Calculated properties

formula, symmetry, system, theory, remark, result, observed
GaInOs, I4mm, -, r2SCAN, -, E_f 0.09 eV per atom, -
Al2FeRh3, P4/mmm, -, r2SCAN, -, V/N 13.3 A^3/atom, -
Cd3HgMgSe5, R3m, -, PET-OMat-S+D3(BJ) (machine-learned potential), -, Hill shear modulus 14.14 GPa; VRH-averaged elastic modulus E 38.68 GPa; stiffness matrix element C11 72.79 GPa; stiffness matrix element C12 39.43 GPa; stiffness matrix element C13 34.90 GPa; stiffness matrix element C33 75.97 GPa, -
zinc-blende gallium nitride, F-43m, -, r2SCAN, -, bulk modulus K 195 GPa, "GaN (wurtzite, P63mc): bulk modulus 195 GPa"
CGe3, P3m1, -, PET-MAD-S 1.6 (machine-learned potential), -, stiffness matrix element C44 52.06 GPa; νH 0.242; Vickers hardness (empirical model) 8.925 GPa; polycrystalline longitudinal elastic wave velocity vl 5.569 km/s; transverse acoustic velocity vT in polycrystalline form 3.247 km/s; θD from elastic constants 416.8 K, -
Ti3Zn2In, Cmmm, -, MACE-MPA-0 (machine-learned potential), -, V/N 16.7 A^3/atom, -
AgAlGa2Y, I-4m2, -, TM, -, V/N 18.6 A^3/atom, -
Ni4RhTa, F-43m, "ε_biax = +1.5% in the (001) plane, all other strains zero", PBEsol, without LO-TO splitting, ω_max(Γ) 417 cm⁻¹, -